Formula	Symmetry	Case	Method	Remark	e²qQ/h (⁹¹Zr) [MHz]
baddeleyite (ZrO2)	-	Cl at the O position adjacent to Nb at the Zr position, charge +1, spin 1/2, on the O site with 3 Zr at a mean 2.09 Å, about C1 symmetry, nucleus: Zr with 7 O at 2.04 to 2.26 Å, 3.35 Å from the atom with the most spin	r2SCAN on HSE06 geometries	not checked against measurements	-28.3
HfZrO4 (hafnium zirconium oxide)	Pc	W at the Hf position adjacent to the H interstitial, polar orthorhombic phase, Hf and Zr in alternate (001) planes, charge -2, spin 1/2, about C1 symmetry, nucleus: Zr with 7 O at 2.03 to 2.35 Å, 3.76 Å from the atom with the most spin	r2SCAN on HSE06 geometries	not checked against measurements	25.8